{"compound": "anatase titania", "system": "substitutional manganese on the titanium site, spin magnetic moments of 2 and 3 μB in charge states +1 and 0, respectively", "method": "DFT-HSE06", "remark": "the same atoms are lower as another defect; the spin is unsure; may be a broken-symmetry spin state; the host also self-traps holes; from an extrapolated curve; such barriers missed their lab check, and real ones can be far lower", "classical barrier to hole trapping by the defect in charge state 0, from configuration-coordinate curves [eV]": 0.06, "Marcus barrier for hole capture in charge state 0 [eV]": 0.06}
{"compound": "alpha-aluminium oxide", "system": "interstitial molybdenum atom, spin magnetic moments of 1 and 0 μB in charge states -1 and -2, respectively", "method": "HISS", "remark": "one charge is never the lowest (negative U); such barriers missed their lab check, and real ones can be far lower", "classical barrier to electron trapping by the defect in charge state -1, from configuration-coordinate curves [eV]": 0.15, "Marcus barrier height for electron trapping at the defect with charge -1 [eV]": 0.14}
{"compound": "4H-silicon carbide", "space_group": "P6_3mc, hexagonal", "system": "pair made of an interstitial fluorine atom and substitutional magnesium on the silicon site, k configuration on the Si sublattice, M(q = +1) = 2 μ_B, M(q = 0) = 1 μ_B", "method": "DFT-r2SCAN", "remark": "the spin is unsure; such barriers missed their lab check, and real ones can be far lower", "classical barrier to hole trapping by the defect in charge state 0, from configuration-coordinate curves [eV]": 0.00, "Marcus barrier for hole capture in charge state 0 [eV]": 0.00}
{"compound": "diamond cubic Si", "space_group": "Fd-3m", "system": "C on Si's site next to C on Si's site, net spin 1 μB at charge -1 and 0 μB at charge -2", "method": "DFT-HSE06", "remark": "the pair isn't bound at some charges; such barriers missed their lab check, and real ones can be far lower", "classical barrier to electron trapping by the defect in charge state -1, from configuration-coordinate curves [eV]": 0.01, "Marcus barrier height for electron trapping at the defect with charge -1 [eV]": 0.01, "Marcus barrier for hole capture in charge state -2 [eV]": 1.41}